First-principles data

Formula, Functional, Remark, Interfacial normal stiffness [GPa/nm]
BL Mg3Si2O5(OH)4 (SG #185), r2SCAN+rVV10, this method failed a lab check: normal stiffness, 77.3
bilayer CaHCl, r2SCAN+rVV10, this method failed a lab check: normal stiffness, 66.2